monoclinic HfIn₂F₈ (C2/m); PBEsol; electron effective mass m*: 0.91 mₑ
La2ScInO6 (C2/m); LDA; electron effective mass m*: 0.89 mₑ
rhombohedral Sr₂SiGeH₁₂ (R-3m), (0001)-plane biaxial strain: +2.4%, cell clamped out of plane; HSE06; electron effective mass m*: 0.32 mₑ
tetragonal BZO (BaZrO₃) (I4/mcm), [100], [001] shear strain component = +4.5%; r²SCAN; electron effective mass m*: 0.52 mₑ
tetragonal AgNaIn₂S₄ (I-42m); SCAN; electron effective mass m*: 0.20 mₑ
K2Li2HfS4 (C2/m), on the lattice of K2Li2HfSe4; PBEsol (remark: doubtful); electron effective mass m*: 0.57 mₑ
rhombohedral ZnTlN₃O₆ (R3); r²SCAN; electron effective mass m*: 2.95 mₑ
triclinic C₃₄H₄₄ (P-1), at a pressure of 1.5 GPa; HISS; electron effective mass m*: 2.93 mₑ
Ta2S5 (C2/c); EV93; electron effective mass m*: 0.31 mₑ
trigonal InGaB₂N₄ (P3m1); PBEsol; electron effective mass m*: 0.29 mₑ
monoclinic Si₃C₄ (C2/m), [100], [010] shear strain component = +1.5%; PBEsol; electron effective mass m*: 0.39 mₑ
orthorhombic dipotassium peroxide (KO) (Cmce), ε = +1.5% along [100], all other strain components zero; mBJ; electron effective mass m*: 1.29 mₑ
triclinic C₂₈H₃₀O₂S₂ (P-1), at a pressure of 3 GPa; r²SCAN+D3(BJ); electron effective mass m*: 1.12 mₑ
orthorhombic PbH₃Br (Cmc2₁); GLLB-SC; electron effective mass m*: 0.47 mₑ
monoclinic Cu₂SiSe₃ (Cc), ε_biax = -1.6% in the (010) plane; r²SCAN; electron effective mass m*: 0.13 mₑ
In2S3 (R-3c), -0.75% uniaxial strain along [0001]; PBEsol; electron effective mass m*: 0.07 mₑ
monoclinic Sc₃BiSeS₅ (P2₁/m); PBEsol; electron effective mass m*: 1.13 mₑ
trigonal Ti₂SnS₆ (P-3m1); HLE16; electron effective mass m*: 1.13 mₑ
HgMg2SeTe2 (C222); PBEsol; electron effective mass m*: 0.07 mₑ
CeNF (R-3m); r²SCAN (remark: doubtful); electron effective mass m*: 6.25 mₑ
rhombohedral Ga₃Al₂P₃As₂ (R3m); PBEsol (remark: doubtful); electron effective mass m*: 0.37 mₑ
triclinic C₂₂H₁₂S₄ (P-1), at a pressure of 2 GPa; MS0; electron effective mass m*: 3.22 mₑ
Al5N3As2 (C2); r²SCAN; electron effective mass m*: 0.30 mₑ
monoclinic C₆H₄BCl₃N₂Se (C2/m), at a pressure of 3 GPa; HISS; electron effective mass m*: 1.98 mₑ
monoclinic Si₂H₂Cl₄ (P2₁/c), using the Ge₂H₂Cl₄ cell parameters; rVV10; electron effective mass m*: 1.64 mₑ
trigonal In₄Ga₂Se₅S (P3m1), at a pressure of 4 GPa; LDA; electron effective mass m*: 0.07 mₑ
rhombohedral C₁₂H₁₂CrO₆ (R3), at a pressure of 1.5 GPa; LDA (remark: doubtful: the result may have an error that comes from the set-up or the analysis); electron effective mass m*: 2.95 mₑ
monoclinic SnGe₃Se₃Te (Pm); rev-vdW-DF2 (remark: doubtful); electron effective mass m*: 0.35 mₑ
triclinic C₂₈H₂₄N₂O₄S₄ (P-1); HLE16; electron effective mass m*: 2.79 mₑ
triclinic C₁₄H₁₆N₂Se₆ (P-1), at a pressure of 4 GPa; rVV10; electron effective mass m*: 1.53 mₑ
β-germanium(IV) nitride (P6₃/m), (11-20)-plane biaxial strain: +3%, cell clamped out of plane; r²SCAN; electron effective mass m*: 0.22 mₑ
monoclinic C₄H₂N₁₀O₇ (Pc); rVV10 (remark: doubtful); electron effective mass m*: 7.78 mₑ